First-principles data

gaseous IrI(CO)3⁺, doublet, cation of: tricarbonyliodoiridium
functional: ωB97X-D3(BJ)
r(Ir-I): 2.536 Å
shortest centre–ligand Ir–C bond distance: 1.943 Å
maximum centre-to-ligand Ir–C distance: 1.975 Å
smallest carbon–iridium–carbon angle: 93 deg
maximum C–Ir–C valence angle: 175 deg
θ_min(C–Ir–I): 87 deg